First-principles data

crystal & space group & case & method & result & expt. \\
\hline
YScSe2O6F2 & Pm & - & r²SCAN & softest optical mode frequency at q = 0 (negative if unstable) 54.72 cm-1; mean high-frequency relative permittivity 3.046; long-wavelength refractive index n∞ averaged over polarisation directions 1.745 & - \\
Si2MoVN4 & P3m1 & - & PBEsol & softest optical mode frequency at q = 0 (negative if unstable) -35.15 cm-1 & - \\
Mg2Sc6CO & Fm-3m & - & PBEsol & softest optical mode frequency at q = 0 (negative if unstable) 70.47 cm-1 & - \\
ScY3Ga2N6 & P3m1 & - & PBEsol & softest optical mode frequency at q = 0 (negative if unstable) 56.20 cm-1 & - \\
Ti₂Cr & Cmcm & -0.5% biaxial strain in the (001) plane & PBEsol & softest optical mode frequency at q = 0 (negative if unstable) 114.0 cm-1 & - \\
NiInCu₂ & I4̄m2 & - & HISS & softest optical mode frequency at q = 0 (negative if unstable) 128.4 cm-1 & - \\
Cd₆SSe₄Te & P3m1 & - & Stillinger-Weber (force field) & softest optical mode frequency at q = 0 (negative if unstable) 33.12 cm-1 & - \\
MnCo & Pmma & - & r²SCAN & softest optical mode frequency at q = 0 (negative if unstable) 157.0 cm-1 & - \\
Sn₂Se₃ & R3̄m & on the lattice of Sn2Te3 & LDA & softest optical mode frequency at q = 0 (negative if unstable) 46.20 cm-1 & - \\
Sr₂SnS₄ & P2₁/m & - & PBEsol & softest optical mode frequency at q = 0 (negative if unstable) -73.80 cm-1; mean high-frequency relative permittivity 5.310; long-wavelength refractive index n∞ averaged over polarisation directions 2.304 & - \\
GaNbO₄ & F4̄3m & +1.5% uniaxial strain along [110], other dimensions held & r²SCAN & softest optical mode frequency at q = 0 (negative if unstable) 62.43 cm-1; mean high-frequency relative permittivity 2.355; long-wavelength refractive index n∞ averaged over polarisation directions 1.534 & - \\
Ge₇C & Amm2 & +1.6% biaxial strain in the (001) plane & PBEsol & softest optical mode frequency at q = 0 (negative if unstable) 51.93 cm-1 & - \\
SrCu₂O₂ & I4₁/amd & -1% uniaxial strain along [001] & r²SCAN & softest optical mode frequency at q = 0 (negative if unstable) 49.87 cm-1; κl,avg (300 K) 2.452 W m-1 K-1; in-plane (⊥ c) lattice thermal conductivity at 300 K 2.297 W m-1 K-1; κL along the c axis at 300 K 2.761 W m-1 K-1; mean phonon thermal conductivity κph at 300 K, excluding phonon-isotope scattering 2.463 W m-1 K-1 & - \\
BaMg₄Ge₂Si & P4/mmm & - & r²SCAN & softest optical mode frequency at q = 0 (negative if unstable) 79.97 cm-1 & - \\
In₂Al₂N₃As & Cmm2 & at 4.5 GPa & PBEsol & softest optical mode frequency at q = 0 (negative if unstable) 85.88 cm-1 & - \\
TiHfSb & I4/mmm & on the lattice of TiTaSb & r²SCAN & softest optical mode frequency at q = 0 (negative if unstable) 92.00 cm-1 & - \\
InSn & P4/mmm & - & r²SCAN & softest optical mode frequency at q = 0 (negative if unstable) -25.90 cm-1 & - \\
wolframite-type MgWO₄ & - & -2% biaxial strain in the (001) plane & PET-OMAD-S (machine-learned potential) & softest optical mode frequency at q = 0 (negative if unstable) 97.94 cm-1 & - \\
Ba2Zn2OSe2F2 & I4/mmm & - & r²SCAN & softest optical mode frequency at q = 0 (negative if unstable) 35.36 cm-1; mean high-frequency relative permittivity 4.822; long-wavelength refractive index n∞ averaged over polarisation directions 2.196; signed birefringence (nε − nω) -0.218 & - \\
NaGaSTe & Cc & - & r²SCAN & softest optical mode frequency at q = 0 (negative if unstable) 44.47 cm-1; mean high-frequency relative permittivity 5.332; long-wavelength refractive index n∞ averaged over polarisation directions 2.309 & - \\
SiC & Imm2 & - & r²SCAN & softest optical mode frequency at q = 0 (negative if unstable) 268.0 cm-1; κl,avg (300 K) 218.8 W m-1 K-1; mean phonon thermal conductivity κph at 300 K, excluding phonon-isotope scattering 239.2 W m-1 K-1 & SiC (α, P63mc): thermal conductivity = 500 W/(m K) (298 K) \\
BaSr5Si2O10 & Fmm2 & -3.6% biaxial strain in the (001) plane & r²SCAN & softest optical mode frequency at q = 0 (negative if unstable) 50.52 cm-1; mean high-frequency relative permittivity 3.331; long-wavelength refractive index n∞ averaged over polarisation directions 1.825 & - \\
Mg₂Cd₄S₃Se₃ & Cm & - & r²SCAN & softest optical mode frequency at q = 0 (negative if unstable) 52.60 cm-1 & - \\
PtTe₂ & P3̄m1 & -1.6% biaxial strain in the (0001) plane & SevenNet-0 (machine-learned potential) & softest optical mode frequency at q = 0 (negative if unstable) 85.75 cm-1 & - \\